Computed values

According to r2SCAN on HSE06 geometries, a nearest-neighbor Va_O–Va_O pair in A-lanthanum sesquioxide (charge -3, spin 3/2, on the O site with 4 La at a mean 2.39 Å and the O site with 4 La at a mean 2.39 Å, about C2h symmetry, nucleus: La with 6 O at 2.37 to 2.84 Å, 3.72 Å from the atom with the most spin, mean of 4 alike) (remark: hardly checked against measurements for such a metal; the ground state is unsure; the orbital term is left out, and may be large; the isotropic part lacks core polarization) has an isotropic hyperfine constant a_iso of ¹³⁹La of 31.6 MHz and a b(¹³⁹La) (A∥ = a_iso + 2b) of -3.61 MHz.